Computed values

| crystal | symmetry | system | method | mean outward displacement of first-shell atoms from the defect site [Å] | maximum host-atom displacement Δr$_{max}$ [Å] |
|---|---|---|---|---|---|
| La$_4$O$_{12}$Ti$_3$ | R$\bar{3}$, #148 | neutral antisite titanium on the lanthanum sublattice (Ti$_{La}$) (9-fold site), 38 atoms per supercell | DFT (PBE) | -0.123 | 0.372 |
| MgO$_2$Zn | Cm, #8 | neutral oxygen vacancy (V$_{O}$) (next to 3 Mg and 1 Zn), 32-atom simulation cell, -2% equibiaxial strain parallel to (10$\bar{1}$0) | DFT (PBE) | -0.070 | 0.360 |
| CN$_2$Nb$_3$ | P$\bar{6}$m2, #187 | neutral carbon vacancy (V$_{C}$), 24 atoms per supercell | DFT (r2SCAN) | 0.035 | 0.035 |
| Ge$_3$Si$_2$ | R$\bar{3}$m, #166 | neutral antisite germanium on the silicon sublattice (Ge$_{Si}$) (next to 4 Ge), 30 atoms per supercell | DFT (PBEsol) | 0.039 | 0.042 |
| AlGaMgO$_4$ | Imma, #74 | neutral gallium vacancy (V$_{Ga}$), 28 atoms per supercell | DFT (PBEsol) | 0.167 | 0.190 |
| BiSbSeTe2 | P1 | neutral Te-on-Bi antisite (next to 1 Se and 5 Te), 30-atom cell | PBE+D3(BJ) | -0.006 | 0.098 |
| TaTiAl6 | P-6m2 | neutral Ta-on-Al antisite (site 1 of 2), 24-atom cell | DFT (PBEsol) | 0.002 | 0.101 |
| Ni$_5$Pt$_3$Si$_8$ | Pm, #6 | neutral nickel vacancy (V$_{Ni}$) (site 4 of 5), 32 atoms per supercell | DFT (PBE) | -0.063 | 0.251 |
| hexagonal BiNa$_3$ | P6$_3$/mmc, #194 | neutral bismuth vacancy (V$_{Bi}$), 24 atoms per supercell | DFT (PBEsol) | 0.065 | 0.494 |
| TiNbCN | P-1 | neutral Ti-on-Nb antisite, 32-atom cell | DFT (r2SCAN) | -0.033 | 0.039 |
| S$_2$Se$_2$TiZr | P$\bar{3}$m1, #164 | neutral sulfur vacancy (V$_{S}$), 24 atoms per supercell | PBE+D3(BJ) | 0.035 | 0.035 |
| In4Al3GaSe12 | R3 | neutral Ga-on-In antisite (site 2 of 4), 40-atom cell | DFT (PBE) | -0.101 | 0.128 |
| PtSi$_2$Zr | Pmn2$_1$, #31 | neutral silicon vacancy (V$_{Si}$) (next to 4 Pt, 3 Si and 3 Zr), 32 atoms per supercell | DFT (PBEsol) | -0.016 | 0.214 |
| 3R-CuLaO$_2$ | - | neutral copper vacancy (V$_{Cu}$), -1.5% biaxial epitaxial strain on (0001) (ordered-phase indexing), 28-atom simulation cell | DFT (PBE) | 0.174 | 0.174 |
| GaO$_7$VY$_2$ | Cm, #8 | neutral yttrium vacancy (Vac$_{Y}$), 33 atoms per supercell | DFT (PBEsol) | 0.303 | 0.630 |
| cubic BaO$_3$Sn | Pm$\bar{3}$m, #221 | neutral tin vacancy (V$_{Sn}$), 35 atoms per supercell | DFT (PBEsol) | 0.122 | 0.193 |
| Mg$_2$S$_3$SeZn$_2$ | P3m1, #156 | neutral selenium vacancy (V$_{Se}$), 32 atoms per supercell | DFT (PBEsol) | -0.255 | 0.673 |
| Cd$_5$S$_2$SeTe$_2$ | Cm, #8 | neutral antisite selenium on the tellurium sublattice (Se$_{Te}$) (site 1 of 2), 30 atoms per supercell | DFT (r2SCAN) | -0.134 | 0.136 |
| Ga$_2$La | Cmmm, #65 | neutral gallium vacancy (V$_{Ga}$), 24-atom simulation cell, -2.4% equibiaxial strain parallel to (11$\bar{2}$0) | DFT (PBEsol) | -0.061 | 0.098 |
| Al$_2$InN$_5$Sc$_2$ | R$\bar{3}$m, #166 | neutral aluminum vacancy (V$_{Al}$), 40 atoms per supercell | DFT (r2SCAN) | 0.125 | 0.146 |
| PdSSe | P2$_1$2$_1$2$_1$, #19 | neutral sulfur vacancy (V$_{S}$), 24 atoms per supercell | DFT (PBEsol) | -0.119 | 0.456 |
| C$_5$GeSi$_4$Sn$_2$ | P3m1, #156 | neutral carbon vacancy (V$_{C}$) (site 2 of 5), 36 atoms per supercell | DFT (PBE) | -0.219 | 1.271 |
| GeMg$_5$ | R32, #155 | neutral magnesium vacancy (V$_{Mg}$) (next to 3 Ge and 9 Mg), 24 atoms per supercell | DFT (PBE) | -0.028 | 0.162 |
| B$_6$P | R$\bar{3}$m, #166 | neutral antisite boron on the phosphorus sublattice (B$_{P}$), 28 atoms per supercell | DFT (r2SCAN) | -0.076 | 0.125 |
| GeO$_8$SiW$_2$ | Pmmm, #47 | neutral tungsten vacancy (V$_{W}$) (site 2 of 2), 36 atoms per supercell | DFT (PBE) | 0.079 | 0.233 |
| GeN$_8$Si$_5$ | I$\bar{4}$, #82 | neutral nitrogen vacancy (V$_{N}$) (next to 1 Ge and 2 Si), 28 atoms per supercell | DFT (PBEsol) | -0.092 | 0.343 |
| Mo$_3$S$_6$Se$_2$W | P$\bar{6}$m2, #187 | neutral antisite tungsten on the molybdenum sublattice (W$_{Mo}$) (site 1 of 2), 36 atoms per supercell | PBE+D3(BJ) | 0.000 | 0.005 |
| In4P3N | P-43m | neutral P vacancy, 32-atom cell | DFT (PBE) | -0.191 | 0.236 |
| CdS$_3$Zn$_2$ | R3, #146 | neutral cadmium vacancy (V$_{Cd}$) (site 2 of 2), 24 atoms per supercell | DFT (PBE) | -0.121 | 0.134 |
| GeN$_4$Si$_2$ | Pm, #6 | neutral nitrogen vacancy (V$_{N}$) (site 6 of 8), 28 atoms per supercell | DFT (PBEsol) | -0.098 | 0.299 |
| Al$_3$Ga$_2$InN$_6$ | P3m1, #156 | neutral gallium vacancy (V$_{Ga}$) (site 1 of 2), 36 atoms per supercell | DFT (PBEsol) | 0.225 | 0.227 |
| AgAuF$_4$ | I4/mcm, #140 | neutral silver vacancy (V$_{Ag}$), 24 atoms per supercell | DFT (r2SCAN) | 0.170 | 0.241 |